Calculated properties

formula  theory  remark  ΔE_rxn (species adsorbed separately) [eV]
reaction Mo(CH2CHCH2)(Cp)* → Mo(Cp)* + CH2CHCH2* on Mo(110)  rev-vdW-DF2  this method puts whole depositions too far uphill  -0.26
CH3C(C)CHC(C)CH3(ads) → CH3C(C)CH(ads) + CH3CC(ads) on Ru(0001)  RPBE//rev-vdW-DF2  not checked against measurements  0.40